Computed values

| Crystal | Symmetry | Case | Method | Remark | Result |
|---|---|---|---|---|---|
| CsCo2P2(100) slab | I4/mmm | film thickness 7.3 Å | DFT (r2SCAN) | - | density of states within about 0.2 eV of the Fermi energy 0.364 states/eV per atom; DOS spin polarization near EF -14.15 %; max. atomic spin moment ms 1.044 μ_B |
| Cs2NaTiBr6(110) slab | Fm-3m | film thickness 7.7 Å | DFT-LDA | - | magnetic moment 0.1 μB per atom |
| GdY3Sc4O12 | Pm | - | hybrid DFT (HSE06) | - | magnetic moment 0.3 μB per atom |
| HfRuNiSi2(100) slab | I-4m2 | film thickness 3.8 Å | hybrid DFT (HSE06) | doubtful: it includes the strain energy of another functional's geometry | E_surf 2.1 J m⁻² |
| lithium zirconate(100) slab | Cmmm | film thickness 6.3 Å | hybrid DFT (HSE06) | - | E_surf 1.1 J m⁻² |
| KInP | C2/m | strontium incorporated on the potassium sublattice, site fraction 1/12 | DFT (r2SCAN) | - | cell parameter a 10.90 Å; b lattice parameter 4.318 Å; lattice parameter c 7.588 Å; average distance from the impurity site to the 4 nearest atoms 3.166 Å; relative change in volume per atom 0.155 % |
| LaPtPdIn(11-20) slab | R3m | film thickness 6.9 Å | rev-vdW-DF2 | - | calculated bandgap energy 0.0 eV |
| HfSn2S2TeSe3 | Cm | - | rev-vdW-DF2 | - | mean nearest-neighbour (NN) distance of selenium for a coordination number of 3 2.735 Å; mean nearest-neighbour (NN) distance of tellurium for a coordination number of 3 2.973 Å |
| Li8TeSe3O16 | P2 | - | SOGGA | - | mean electronic dielectric constant ε∞ 3.602; directionally averaged long-wavelength refractive index 1.898 |
| Tl2ZrBr6 | R-3 | niobium incorporated on the zirconium sublattice, site fraction 1/4 | r2SCAN+rVV10 | - | M_tot per cell 1 μ_B; max. atomic spin moment ms 0.788 μ_B |
| Cu2I3(010) slab | Cc | film thickness 18.4 Å | DFT (r2SCAN) | - | WF 5.9 eV |
| K2MgZrSe2S2 | P2/m | - | DFT (PBEsol) | - | electron effective mass m* 0.58 mₑ |
| YbSn3(111) slab | Pm-3m | film thickness 8.0 Å | DFT (r2SCAN) | - | E_surf 0.6 J m⁻² |
| Al4PAs2Sb | I-4 | - | PET-OMat-S (machine-learned potential) | - | G_VRH 36.97 GPa; E_VRH 93.13 GPa; elastic stiffness coefficient c11 98.62 GPa; elastic stiffness coefficient c12 47.64 GPa; elastic stiffness coefficient c13 47.83 GPa; elastic stiffness coefficient c33 97.60 GPa |
| orthorhombic CaGe2O5 | - | - | DFT (PBEsol) | - | electron effective mass m* 0.31 mₑ |
| K2NaCdF6 | I4/m | neutral missing fluorine atom (4-fold site), supercell of 30 atoms | DFT-LDA | doubtful: the average over energy may be far from the value at the Fermi level itself, and can even change the other way | density of states within about 0.4 eV of the Fermi energy 0.513 states/eV per atom |
| Hf2WTiO8 | Cmm2 | (100) surface, 10.0 Å film | hybrid DFT (HSE06) | - | max. atomic spin moment ms 0.921 μ_B |
| Ti2TaIr(110) slab | P4/mmm | film thickness 4.4 Å | WC | doubtful: it includes the strain energy of another functional's geometry | E_surf 2.3 J m⁻² |
| Ba6Mg6AsP5H6 | P31m | - | mBEEF | - | formation energy -0.9 eV atom⁻¹ |
| cobalt indate | Fd-3m | neutral missing cobalt atom, supercell of 28 atoms | DFT (r2SCAN) | - | calculated largest spacing between adjacent energy levels near the Fermi level 0.547 eV; calculated highest occupied to lowest unoccupied eigenvalue gap 0.000 eV |
| Au5Ag | Amm2 | neutral oxygen at an interstitial site, supercell of 36 atoms | DFT-LDA | - | density of states within about 0.4 eV of the Fermi energy 0.297 states/eV per atom |
| La2PtSe(11-20) slab | R-3m | film thickness 12.4 Å | DFT (r2SCAN) | - | E_surf 1.0 J m⁻² |
| In2Al2BAs2P3 | Cm | - | hybrid DFT (HSE06) | - | average P nearest-neighbor distance 2.115 Å; average As nearest-neighbor distance 2.339 Å |
| HfTaNb | P3m1 | - | PBEsol+DMFT | - | highest long-lived on-site d-electron moment in the paramagnetic (PM) phase 0.145 μ_B; highest instantaneous on-site magnetic moment of the d electrons 1.744 μ_B; mass enhancement factor 1.051 |